1. α-bismuth telluride, Oᵢ: r2SCAN+rVV10 nearest-neighbour O–Bi distance, charge state -2 2.25 Å